DFT results

crystal & space group & system & functional & mean ¹⁷O shielding slope Δ⟨σ⟩/(ΔV/V) [ppm per %] & greatest oxygen-17 NMR shielding span [ppm] \\
\hline
Al$_2$SeO$_6$ & Pnnm, #58 & element: O & r²SCAN-L & -5.72 & 370 \\